Calculated properties

Hf<sub>3</sub>Nb<sub>3</sub>Pt<sub>2</sub> [Pmm2, orthorhombic] (uniaxially strained by -3% along [010]) was studied in r²SCAN, where its V/N equals 18.0 A^3/atom.
Within rev-vdW-DF2, NbB<sub>2</sub>F<sub>8</sub> [C2/m, monoclinic] (in the unit cell of VB<sub>2</sub>F<sub>8</sub>) (remark: doubtful: the cells may be in different spin or electronic states, so their differences needn't come from the stated change) is found to have a theoretical energy gap of 0.00 eV.
Within r²SCAN, alpha-quartz SiO<sub>2</sub> ([11-20], [0001] shear strain component = +1.2%) is found to have an onset of the high-absorption region (α ≥ 10/μm) of 8.416 eV, a reflectivity R(λ = 589 nm) of 4.536 %, a n at 589 nm of 1.541, an optical extinction coefficient at a wavelength of 589 nm of 0.000, a n at 193 nm of 1.669 and an optical extinction coefficient at a wavelength of 193 nm of 0.000. In experiments on unstrained SiO2 (quartz, P3121), the refractive index is 1.553 (at 589.3 nm, 293 K).
CO2 [Cmce] (at 2 GPa) was studied in r2SCAN+rVV10 (remark: doubtful), where its relative volume change equals -11.00 %.